Relaxed structures from a DFT study of S on C's site next to interstitial N in SiC (P63mc)

They can include metastable forms and reference structures, such as a clean host or a free molecule. Learned potentials proposed many of the starting structures, and made any amorphous part.

A periodic cell (C79NSSi80, charge -1), relaxed in HSE06:
161
Lattice="-6.1558 10.6622 0 7.6948 -2.6655 -10.0772 -12.3116 -5.3311 0" pbc="T T T"
Si -0.06 -5.294 -10.066
Si 1.498 -2.577 -10.059
Si 4.616 -2.63 -10.071
Si -6.179 0.061 -10.036
Si -7.776 2.628 -10.042
Si -3.141 5.707 -9.922
Si -5.212 2.393 -9.814
C -1.557 2.686 -8.251
C -6.154 -5.322 -8.193
C -3.079 -5.329 -8.199
C -7.701 -2.676 -8.188
C -4.613 -2.664 -8.195
C -1.539 -2.653 -8.196
C 1.53 -2.63 -8.168
C 4.612 -2.644 -8.18
C -6.173 -0.052 -8.151
C -9.243 -0.007 -8.185
C -3.083 0.011 -8.195
C 0 0.01 -8.188
C 3.077 0.006 -8.184
C -10.796 2.66 -8.193
C -7.759 2.665 -8.161
C 1.544 2.665 -8.188
C -6.158 5.344 -8.189
C -0.007 5.332 -8.191
C -4.637 2.677 -8.072
C -3.085 5.411 -8.109
Si -4.617 -6.224 -7.574
Si -6.152 -3.545 -7.563
Si -3.076 -3.55 -7.58
Si -0.004 -3.54 -7.557
Si -4.625 -0.893 -7.559
Si -1.544 -0.878 -7.563
Si 4.621 -0.872 -7.555
Si -6.203 1.749 -7.596
Si -3.091 1.791 -7.57
Si -0.004 1.788 -7.572
Si 3.082 1.777 -7.551
Si -7.695 4.427 -7.579
Si 1.536 4.441 -7.557
Si -1.549 4.457 -7.571
Si -0.012 7.113 -7.557
Si -7.701 -0.908 -7.544
Si 1.535 -0.866 -7.541
Si -9.259 1.775 -7.547
Si -4.621 4.455 -7.534
Si -3.084 7.172 -7.502
C -7.692 -6.214 -5.664
C -9.229 -3.553 -5.655
C -6.148 -3.553 -5.668
C -3.065 -3.56 -5.688
C -10.776 -0.89 -5.661
C -7.7 -0.897 -5.65
C -4.606 -0.889 -5.664
C -1.535 -0.889 -5.666
C 1.54 -0.877 -5.653
C -12.316 1.778 -5.662
C -9.239 1.765 -5.657
C -6.162 1.754 -5.665
C -3.064 1.774 -5.668
C -0.003 1.784 -5.675
C -10.761 4.436 -5.686
C -7.651 4.418 -5.708
C -1.539 4.443 -5.673
C -4.606 4.45 -5.651
C -6.152 7.11 -5.663
C -3.076 7.134 -5.628
Si -6.148 -5.335 -5.056
Si -4.603 -2.663 -5.059
Si -7.679 2.646 -5.057
Si -4.621 2.655 -5.059
Si -9.178 5.3 -5.129
Si -9.23 -5.327 -5.027
Si -7.686 -2.668 -5.028
Si -1.537 -2.667 -5.047
Si -9.234 -0.005 -5.032
Si -6.153 -0.005 -5.04
Si -3.073 0.001 -5.04
Si -0.003 0.006 -5.04
Si -13.844 2.677 -5.02
Si -10.767 2.663 -5.045
Si -1.541 2.668 -5.042
Si 1.54 2.666 -5.039
Si -6.141 5.326 -5.047
Si -3.072 5.339 -5.035
Si -0.001 5.332 -5.039
Si -4.623 8.008 -5.028
C -9.116 5.268 -3.294
C -4.59 -2.687 -3.166
C -12.307 0.004 -3.15
C -0.003 0 -3.153
C -7.666 2.644 -3.167
C -10.758 2.665 -3.159
C -4.602 2.659 -3.16
C -1.533 2.667 -3.154
C -12.282 5.323 -3.17
C -6.121 5.321 -3.161
C -7.69 7.991 -3.15
C -4.621 7.996 -3.151
C -9.228 -5.333 -3.148
C -10.771 -2.668 -3.15
C -7.682 -2.67 -3.137
C -9.229 -0.004 -3.145
C -6.141 -0.018 -3.149
C -3.074 -0.007 -3.146
C -13.84 2.675 -3.14
C -3.059 5.335 -3.15
Si -10.638 6.141 -2.732
Si -9.196 3.53 -2.552
Si -10.775 -4.447 -2.508
Si -7.687 -4.444 -2.493
Si -12.308 -1.772 -2.518
Si -9.231 -1.78 -2.515
Si -6.14 -1.79 -2.499
Si -3.077 -1.789 -2.522
Si -13.841 0.899 -2.501
Si -10.767 0.893 -2.519
Si -7.68 0.878 -2.524
Si -4.614 0.886 -2.522
Si -1.54 0.891 -2.52
Si -6.137 3.543 -2.529
Si -15.394 3.552 -2.514
Si -12.292 3.561 -2.514
Si -3.07 3.556 -2.523
Si -7.653 6.202 -2.55
Si -4.597 6.218 -2.521
Si -6.156 8.885 -2.518
N -10.203 5.866 -1.092
C -10.839 -4.445 -0.622
C -12.32 -1.762 -0.627
C -9.271 -1.751 -0.626
C -6.242 -1.628 -0.599
C -13.853 0.906 -0.614
C -10.781 0.908 -0.627
C -7.714 0.911 -0.63
C -4.623 0.905 -0.621
C -1.557 0.904 -0.626
C -15.443 3.535 -0.641
C -12.302 3.535 -0.644
C -9.171 3.484 -0.644
C -6.136 3.546 -0.629
C -3.073 3.561 -0.627
C -7.592 6.205 -0.642
C -4.586 6.213 -0.627
C -14.052 6.266 -0.624
S -11.541 6.574 -0.579
C -9.239 8.903 -0.616
C -6.179 8.882 -0.625
Si -13.85 -2.651 -0.005
Si -10.794 -2.668 -0.007
Si -15.368 0.007 0
Si -12.319 0.021 -0.005
Si -9.251 0.02 -0.006
Si -0.033 -0.002 -0.002
Si -7.668 2.646 -0.002
Si -10.767 2.688 -0.01
Si -4.602 2.677 0.001
Si -9.031 5.213 -0.043
Si -6.092 5.321 -0.002
Si -7.699 7.98 0
Si -4.633 7.986 -0.004

A periodic cell (C79NSSi80, net moment 1 μB), relaxed in HSE06:
161
Lattice="-6.1558 10.6622 0 7.6948 -2.6655 -10.0772 -12.3116 -5.3311 0" pbc="T T T"
Si 0.004 -5.341 -10.076
Si 0.019 -0.011 -10.065
Si 1.537 2.665 -10.065
Si -0.007 5.329 -10.065
Si 3.057 5.327 -10.074
Si -3.114 0.076 -10.01
Si -4.698 2.473 -9.988
Si -3.076 5.661 -9.995
Si -1.477 2.535 -9.898
N -3.098 1.922 -9.458
C -6.158 -5.334 -8.198
C -3.072 -5.332 -8.197
C -7.691 -2.67 -8.193
C -4.625 -2.68 -8.195
C -1.521 -2.681 -8.191
C 1.541 -2.661 -8.187
C 4.617 -2.659 -8.193
C -9.237 -0.002 -8.185
C -6.167 -0.013 -8.199
C 0.007 0 -8.169
C 3.078 0.002 -8.189
C -10.775 2.671 -8.196
C -7.71 2.656 -8.193
C 1.574 2.663 -8.175
C -6.15 5.336 -8.194
C -3.067 5.341 -8.171
C 0.011 5.352 -8.181
C -3.068 -0.121 -8.104
C -4.712 2.688 -8.088
C -1.383 2.704 -8.025
Si -4.613 -6.218 -7.578
Si -6.157 -3.558 -7.578
Si -3.071 -3.551 -7.579
Si 0.001 -3.558 -7.559
Si -7.698 -0.895 -7.558
Si -4.623 -0.907 -7.556
Si 4.613 -0.884 -7.571
Si -3.032 1.737 -7.625
Si -9.244 1.775 -7.561
Si 3.097 1.777 -7.552
Si -7.687 4.435 -7.576
Si 0.006 7.121 -7.559
Si -1.528 -0.922 -7.53
Si 1.541 -0.886 -7.548
Si -6.197 1.752 -7.526
Si 0.074 1.77 -7.483
Si 1.543 4.441 -7.548
Si -4.632 4.451 -7.542
Si -1.496 4.459 -7.515
Si -3.078 7.131 -7.535
C -7.709 -6.225 -5.686
C -9.227 -3.555 -5.656
C -6.158 -3.55 -5.685
C -3.076 -3.545 -5.685
C -10.776 -0.888 -5.653
C -7.701 -0.889 -5.66
C -4.632 -0.857 -5.68
C 1.542 -0.891 -5.654
C -12.314 1.784 -5.667
C -9.239 1.778 -5.667
C -3.069 1.784 -5.671
C -10.772 4.444 -5.686
C -7.68 4.437 -5.687
C -4.614 4.452 -5.654
C -6.158 7.107 -5.662
C -3.087 7.11 -5.661
C -1.526 -0.892 -5.637
C -6.17 1.77 -5.646
C 0.028 1.763 -5.608
C -1.538 4.463 -5.635
Si -6.176 -5.34 -5.101
Si -4.619 -2.619 -5.12
Si -3.076 0.019 -5.058
Si -4.608 2.661 -5.053
Si -9.213 5.326 -5.103
Si -1.549 7.993 -5.054
Si -10.761 -2.664 -5.016
Si -7.693 -2.664 -5.04
Si -1.538 -2.665 -5.035
Si -12.31 0.01 -5.026
Si -9.238 0.003 -5.034
Si -6.166 0.005 -5.036
Si 0.008 -0.008 -5.012
Si 3.077 0 -5.038
Si -10.774 2.668 -5.047
Si -7.698 2.665 -5.044
Si -1.537 2.666 -5.043
Si -6.155 5.333 -5.037
Si -3.081 5.335 -5.027
Si -4.624 7.997 -5.034
C -4.619 -2.595 -3.255
C -3.078 0.019 -3.159
C -13.875 2.658 -3.183
C -10.778 2.671 -3.16
C -7.698 2.676 -3.163
C -4.622 2.674 -3.156
C -12.332 5.32 -3.214
C -9.221 5.329 -3.215
C -9.232 -5.332 -3.149
C -10.763 -2.659 -3.135
C -7.69 -2.663 -3.145
C -12.31 0.01 -3.142
C -9.236 0.008 -3.144
C -6.161 0.018 -3.15
C 0.002 -0.003 -3.131
C -1.535 2.676 -3.149
C -6.169 5.335 -3.145
C -3.09 5.334 -3.145
C -7.704 7.995 -3.14
C -4.63 7.995 -3.149
Si -10.777 6.263 -2.906
Si -12.34 3.529 -2.554
Si -10.77 -4.44 -2.513
Si -7.694 -4.444 -2.517
Si -12.309 -1.768 -2.516
Si -9.23 -1.768 -2.51
Si -6.16 -1.751 -2.542
Si -3.076 -1.748 -2.546
Si -13.861 0.885 -2.522
Si -10.775 0.9 -2.497
Si -7.702 0.904 -2.52
Si -4.618 0.904 -2.526
Si -1.535 0.903 -2.524
Si -15.402 3.549 -2.525
Si -9.238 3.555 -2.537
Si -6.16 3.558 -2.519
Si -3.081 3.556 -2.522
Si -7.706 6.22 -2.503
Si -4.628 6.22 -2.514
Si -6.163 8.884 -2.509
S -10.774 6.445 -0.827
C -12.443 3.441 -0.707
C -9.173 3.504 -0.667
C -10.771 -4.442 -0.623
C -12.303 -1.768 -0.625
C -9.223 -1.776 -0.621
C -6.182 -1.71 -0.633
C -13.878 0.851 -0.63
C -10.775 0.909 -0.612
C -7.703 0.901 -0.625
C -4.619 0.904 -0.626
C -1.523 0.917 -0.63
C -15.426 3.545 -0.631
C -3.082 3.548 -0.627
C -6.153 3.558 -0.621
C -13.836 6.197 -0.619
C -7.72 6.208 -0.598
C -4.628 6.218 -0.621
C -6.173 8.883 -0.619
C -9.207 8.96 -0.634
Si -10.768 -2.662 -0.007
Si -13.841 -2.647 -0.008
Si -12.307 0.012 -0.006
Si -9.245 0.013 0
Si 0 0.003 -0.005
Si -6.178 0.052 0
Si -3.053 0.063 -0.005
Si -13.916 2.613 -0.02
Si -4.617 2.677 0
Si -15.397 5.321 -0.004
Si -3.093 5.316 -0.004
